Calculated properties

Task: estimate the vdW-DF3-opt2 result for ordered LiIn0.5Al0.5Se2 in I-4.
Answer: E_f -0.99 eV atom⁻¹

Task: estimate the PET-OMAD-S (machine-learned potential) result for LaZnGa2 in R-3m.
Answer: E_f -0.49 eV atom⁻¹

Q: What does GGA-PBEsol give for kesterite CdAg2SnS4?
A: The E_f is -0.36 eV atom⁻¹.
In experiments on CdAg2SnS4 (phase not stated), the formation enthalpy is -383.3 kJ/mol (298 K).

Q: What does revTPSS give for HfRhCuSi2 in I-4m2?
A: The E_f is -0.74 eV atom⁻¹.

Task: estimate the HSE06+D3(BJ) result for Sb2AsS2 in C2/m.
Answer: E_f -0.28 eV atom⁻¹

Q: What does r²SCAN give for Ta3NbAs4O4 in P1?
A: The E_f is -1.40 eV atom⁻¹.

Task: estimate the r²SCAN result for K2SrMgBi2 in P-4m2.
Answer: E_f -0.71 eV atom⁻¹

Q: What does SevenNet-0 (machine-learned potential) give for HfAuZn4 in P6/mmm?
A: The E_f is -0.25 eV atom⁻¹.

Q: What does GGA-PBEsol give for Mg2BeTe3 in Cc?
A: The E_f is -0.64 eV atom⁻¹.

Q: What does PET-OMat-S (machine-learned potential) give for TaTiN2 in Cmc21?
A: The E_f is -1.39 eV atom⁻¹.

Q: What does DFT-LDA give for Ru2AgCu5 in P4/mmm (remark: doubtful: it includes the strain energy of another functional's geometry)?
A: The E_f is 0.31 eV atom⁻¹.

Task: estimate the HSE result for RuPdZnGa in F-43m (remark: doubtful: it includes the strain energy of another functional's geometry).
Answer: E_f -0.54 eV atom⁻¹

Task: estimate the HSE result for HgWN2 in P63/mmc (remark: doubtful: it includes the strain energy of another functional's geometry).
Answer: E_f 0.27 eV atom⁻¹

Task: estimate the SevenNet-l3i5 (machine-learned potential) result for Hf2TiO6 in C2/m.
Answer: E_f -3.32 eV atom⁻¹

Task: estimate the GGA-PBEsol result for ordered HgSe0.5S0.25Te0.25 in Amm2.
Answer: E_f -0.17 eV atom⁻¹

Task: estimate the GGA-PBEsol result for BaSrCdAs2 in Cmc21.
Answer: E_f -0.99 eV atom⁻¹